{"compound": "nitrogen incorporated in place of oxygen in an amorphous In-Ga-O network (In-to-Ga ratio of 3 to 1)", "system": "in place of an O atom that had two Ga neighbors at 1.81 and 1.99 Å and one In neighbor at 2.10 Å", "method": "HISS", "remark": "a learned potential made the glass; not checked against measurements, and a related check on crystals missed; a single hole may be bound too weakly; one site in one model; includes a lasting rearrangement of the glass", "(0/−1) charge transition level below the CBM [eV]": 1.07, "acceptor ionization energy (0/−1) [eV]": 2.14}
{"compound": "interstitial O in amorphous In-Zn oxide (In:Zn = 5:1)", "system": "at a site where it rests at charge 0 as a peroxide ion, with O bonded to In at 2.11 Å, In at 2.17 Å, and O bonded to In at 2.12 Å, In at 2.16 Å", "method": "DD-PBE0", "remark": "a learned potential made the glass; not checked against measurements, and a related check on crystals missed; one site in one model; includes a lasting rearrangement of the glass", "(0/−2) charge transition level below the CBM [eV]": 0.73, "(0/−2) charge transition level above the VBM [eV]": 1.93}
{"compound": "O_i defect in amorphous In-Ga-Zn oxide, cation ratio In:Ga:Zn = 4:1:1", "system": "peroxide dumbbell when relaxed at charge 0, O–In 2.16/2.18 Å at one end, O–Zn 2.07 Å and O–In 2.32/2.40 Å at the other", "method": "DD-PBE0", "remark": "a learned potential made the glass; not checked against measurements, and a related check on crystals missed; one site in one model", "(0/−2) charge transition level below the CBM [eV]": 1.25, "(0/−2) charge transition level above the VBM [eV]": 1.87}
{"compound": "oxygen vacancy in amorphous In–Ga–O (In:Ga = 1:5)", "system": "model 7 (180 atoms/cell)", "method": "r²SCAN", "remark": "a learned potential made the glass; not checked against measurements; the RPA puts such levels lower in energy", "+2/0 transition level depth below the conduction band edge, from the global-minimum site of each charge state [eV]": -0.22}